Simulation summary

Zr4Si5Ge3 (Cm) by r2SCAN → mean interatomic distance between silicon and its 8 nearest neighbouring atoms 2.743 angstrom, mean interatomic distance between germanium and its 8 nearest neighbouring atoms 2.750 angstrom